{"compound": "the fcc Ir(111) / 12.1 S atoms per nm² / fcc Ir(111) junction", "system": "listed from the bottom up, close-packed rows parallel, the two leads aligned", "method": "r2SCAN + Landauer transport", "remark": "this method missed its lab check on sharp joins of pure metals; an idealized interface", "resistance–area product (RA) [fΩ m²]": 0.873, "mean electron reflectance [%]": 62.3, "Landauer–Büttiker conductance per unit area [×10¹⁵ S/m²]": 0.7141}
{"compound": "body-centred cubic Mo(110) / O / body-centred cubic Mo(110) stack with O at 14.2 × 10¹⁴ cm⁻²", "system": "lower layer first, close-packed rows parallel", "method": "r2SCAN + Landauer transport", "remark": "this method missed its lab check on sharp joins of pure metals; an idealized interface", "resistance–area product (RA) [fΩ m²]": 4.02, "mean electron reflectance [%]": 82.3, "Landauer–Büttiker conductance per unit area [×10¹⁵ S/m²]": 0.2048}
{"compound": "the asymmetric 41° grain boundary (1 0 -1 -2)/(-1 6 -5 -16) in hcp Ru", "method": "LAK + Landauer transport", "remark": "the same calculation in r2SCAN missed its lab check", "resistance–area product (RA) [fΩ m²]": 0.703, "average electron reflection coefficient, incident from the (1 0 -1 -2) grain [%]": 55.1, "average electron reflection coefficient, incident from the (-1 6 -5 -16) grain [%]": 55.6, "Landauer–Büttiker conductance per unit area [×10¹⁵ S/m²]": 0.7864}
{"compound": "the Σ9 (114)[1-10] symmetric tilt grain boundary in fcc Rh", "method": "r2SCAN + Landauer transport", "remark": "this method missed its lab check", "resistance–area product (RA) [fΩ m²]": 0.409, "mean electron reflectance [%]": 49.2, "Landauer–Büttiker conductance per unit area [×10¹⁵ S/m²]": 1.203}
{"compound": "the bcc W(001) / 8.3 F atoms per nm² / bcc W(001) junction", "system": "listed from the bottom up, close-packed rows parallel", "method": "r2SCAN + Landauer transport", "remark": "this method missed its lab check on sharp joins of pure metals; an idealized interface; it has moments that may be an artifact", "resistance–area product (RA) [fΩ m²]": 1.67, "mean electron reflectance [%]": 59.6, "Landauer–Büttiker conductance per unit area [×10¹⁵ S/m²]": 0.3578}